Calculated properties

α-MoO$_3$(010) following HCl adsorption on the bare surface to θ = 1.5 nm⁻², 1.29 nm² cell
functional: r2SCAN+rVV10
remark: the slab may be too thin
mean Bader charge per added hydrogen atom bonded to 1 Cl: 0.33 e
mean H-Cl bond length for added H bonded to 1 Cl: 1.287 Å

initially bare monoclinic WO3(001), after adsorbing 3.7 HBr per nm², 1.08 nm² cell
functional: r2SCAN+rVV10
mean Bader charge per added hydrogen atom bonded to 1 O: 0.62 e
mean H-O bond length for added H bonded to 1 O: 1.005 Å

originally adsorbate-free (001) facet of anatase TiO$_2$ after an uptake of 10.9 HCl per nm², 1.28 nm² cell
functional: r2SCAN+rVV10
remark: a rebuilt layer, which a real surface needn't reach; the starting surface has a lower form
mean Bader charge per added hydrogen atom bonded to 1 O: 0.63 e
mean H-O bond length for added H bonded to 1 O: 0.989 Å